Crystal & Space group & Case & Method & Result \\
\hline
TlInZnSiTe4 & I222 & +1.5% uniaxial strain along [100], other dimensions held & HISS & theoretical E$_g$ (direct) 0.742 eV; ΔE vs. the undeformed cell 1.408 meV per atom; uniaxial stress (+ tensile, − compressive) 0.967 GPa \\
Li4Sr3SnPbN6 & Cm & - & HSE & theoretical E$_g$ (direct) 2.063 eV \\